Calculated properties

Within PBE, the (10-10) surface of MgS (space group P63mc) (10.5 Å film) is found to have a mean NN distance of 2.378 Å, a film thickness (nucleus to nucleus) of 10.14 Å and a shortest interatomic distance of 2.270 Å. Within PBEsol, the (100) surface of BaTe3 (space group P-421m) (7.9 Å film) is found to have a mean NN distance of 3.101 Å, a film thickness (nucleus to nucleus) of 7.150 Å and a shortest interatomic distance of 2.947 Å. The (010) surface of Pt2GeSi (space group Pmc21) (12.0 Å film) was studied in PBEsol, where its mean NN distance equals 2.413 Å, its film thickness (nucleus to nucleus) equals 10.56 Å and its shortest interatomic distance equals 2.338 Å. the orthorhombic TiVGe₂Si₂ (110) surface (space group No. 22) (4.2 Å thick layer) was studied in PBE, where its mean NN distance equals 2.527 Å, its film thickness (nucleus to nucleus) equals 3.015 Å and its shortest interatomic distance equals 2.469 Å. the orthorhombic Cd₂MnS₃ (010) surface (space group No. 44) (12.1 Å thick layer) was studied in PBEsol, where its mean NN distance equals 2.407 Å, its film thickness (nucleus to nucleus) equals 10.25 Å and its shortest interatomic distance equals 2.343 Å. the tetragonal BaCuSbF (100) surface (space group No. 129) (4.5 Å thick layer) was studied in PBE, where its mean NN distance equals 2.567 Å, its film thickness (nucleus to nucleus) equals 3.463 Å and its shortest interatomic distance equals 2.562 Å. Within rev-vdW-DF2, a 2D slab of rhombohedral GeBiSbTe₄ (space group No. 160) (2 monolayers) is found to have a mean NN distance of 3.005 Å, a thickness d from the bottommost to the topmost atom of 25.14 Å and a mean interlayer distance of 13.97 Å. Within PBEsol, the (111) surface of Ag (space group Fm-3m) (11.7 Å film) is found to have a mean NN distance of 2.865 Å, a film thickness (nucleus to nucleus) of 9.376 Å and a shortest interatomic distance of 2.865 Å.